When CrPb4 [Im-3m] is calculated with GAM (remark: not the ground state), the DOS near E_F (about ±0.2 eV) is 0.697 states/eV per atom, the spin polarization near the Fermi level is 26.17 % and the highest spin magnetic moment among all atomic sites is 3.858 Bohr magnetons. We ran TM on CaAg₂Ga₃ intermetallic [P6/mmm] (on the lattice of CaPd2Ga3) and found that its DOS near E_F (about ±0.2 eV) is 0.234 states/eV per atom. When tantalum zinc aluminum nitride (Ta₄ZnAlN₂) [P6̄m2] (on the lattice of V4ZnAlN2) is calculated with PBEsol, the DOS near E_F (about ±0.2 eV) is 0.474 states/eV per atom. We ran r2SCAN on HfRh₄Zn₂Al intermetallic [P4/mmm] and found that its DOS near E_F (about ±0.2 eV) is 0.203 states/eV per atom.